Crystal, Space group, Case, Method, Remark, Result
"a-SiCN:H (39 at.% H, Si36N22C28H54)", -, "reaction Si-C + H2S → Si-SH + H-C of one molecule with one Si-C bond, average of 3 typical bonds", PBE0-D3(BJ) on r²SCAN+rVV10 geometries, the same calculation in r2SCAN+rVV10 missed its lab check on reaction energies; the glass is a bond-switching model; many such bonds gave no path, ΔEr with respect to the isolated gas molecule and the empty glass host (exothermic if < 0) 1.15 eV
a-Si4O5N2, -, "reaction Si-O + HF → Si-F + H-O of one molecule with one Si-O bond, average of 3 typical bonds", r²SCAN on r²SCAN+rVV10 geometries, the same calculation in r2SCAN+rVV10 missed its lab check on reaction energies; a learned potential made the glass; at some sites the attacked bond doesn't fully break, ΔEr with respect to the isolated gas molecule and the empty glass host (exothermic if < 0) 0.48 eV
"thermal atomic layer deposition of Ru on Ru(10-11) from RuO4 and NH3, with RuO4 dosed first", -, "doses: 10 Pa for 2 s then 100 Pa for 10 s, with 5 s purges", a mean-field microkinetic model on r²SCAN+rVV10//rev-vdW-DF2 (worse than guessing on published processes), this model missed its lab check, "ALD window lower temperature limit, 50–400 °C scan 400 °C; atomic layer deposition window, upper temperature (scanned 50–400 °C) 400 °C"
"Si(100)-(2×1), with one F on each dimer atom", -, "etch step (*Si)2(*SiF)SiF + HF(g) → (*Si)(*SiF)SiF2 + *SiH (HF breaking the Si-Si back bond; doped with As; As in place of a subsurface Si, two bonds from the site), 1.18 nm² cell", HSE06-D3(BJ)//r²SCAN+rVV10, "a state is metallic, and so sensitive to the k-mesh; for very heavy doping, and the dopant's effect is uncertain by about 0.1 eV; its electronic state is in doubt; its k-points omit Γ, so the gap may be too wide", calculated thin-slab band gap including surface states with the products adsorbed 0.00 eV
2H-MoTe2, P63/mmc, interstitial Al, DFT-HSE06, this charge state isn't settled, "nearest-neighbour distance dNN of Al (neighbour: Te), charge +3 2.74 Å; nearest-neighbour distance dNN of Al (neighbour: Te), charge +2 2.76 Å"
gaseous Hdmamp⁺, -, "doublet, cation of: 1-dimethylamino-2-methyl-2-propanol", ωB97X-D3(BJ), -, ZPE 5.714 eV
TaN, #225, "under uniaxial tension along [111], all other stress components relaxed", DFT-PBEsol, "the same calculation in r2SCAN missed its lab check; in r2SCAN the structure is unstable, or nearly so, even before it's strained; another distortion may set in much earlier; earlier instabilities weren't tested", "theoretical tensile strength, taken at the first true-stress peak 104.7 GPa"
MoOF(ads) → MoF(ads) + O(ads) on Mo(110) at a C precoverage of 8.9 nm⁻², -, supercell area of 1.12 nm², harmonic transition-state theory on r²SCAN+rVV10//rev-vdW-DF2, "the same calculation in rev-vdW-DF2 missed its lab check on clean surfaces' barriers; the surface itself rearranges; the layer rearranges into a higher form than its reference, and a lower one may exist; an adsorbed state may be short-lived; the layer has a lower arrangement that the search missed; may include a further rebuilding of the surface", log₁₀ of the forward rate constant kf (s⁻¹) at 200 °C 9.7; log₁₀ of the forward rate constant kf (s⁻¹) at 300 °C 10.2; log₁₀ of the forward rate constant kf (s⁻¹) at 400 °C 10.6
beta-Si3N4, -, "oxygen incorporated on the nitrogen sublattice complexed with germanium incorporated on the silicon sublattice (O_N–Ge_Si), charge 0, spin 1/2, on the N site with 3 Si at a mean 1.73 Å, about Cs symmetry, nucleus: N with 3 Si at 1.75 to 1.76 Å, 2.55 Å from the atom with the most spin", DFT-HSE06, this charge is never the stable one, PAW-sphere p spin population of the atom 0.041 electrons
dissociation step *CCCCC → *CCCC + *C on the (110) facet of IrAl terminated by both Al and Ir, -, -, RPBE//rev-vdW-DF2, -, activation energy (Ea) relative to the adsorbed reactant state 2.14 eV
hydroxylated rutile SnO2(110) with 4.7 on-top OH and 4.7 bridging OH per square nanometre, -, "reaction O-H* + InEt3 → O-InEt2* + C2H6 (first ligand exchange), 1.29 nm² supercell", transition-state theory on r²SCAN+rVV10, this method missed its lab check on barriers; a lower path may exist; other bonds change too; sensitive to the slab's thickness, "log10 of the surface reaction rate constant in s⁻¹, starting from the adsorbed state, at 100 °C 11.8; log10 of the surface reaction rate constant in s⁻¹, starting from the adsorbed state, at 200 °C 12.0; log10 of the surface reaction rate constant in s⁻¹, starting from the adsorbed state, at 300 °C 12.2"
interstitial hydrogen near the interface between GeO2 and Ge(001), -, "2.4 Å from interface 1 in a-GeO2, bonded to 1 O for q = +1 and to 1 O for q = -1", DFT-HSE06, "one site in one model; the H stays a proton, with its electrons on the stack's own atoms; its depth differs with its charge; this method missed its lab check", "effective electron correlation energy, U_eff, of the defect in charge state 0 0.07 eV"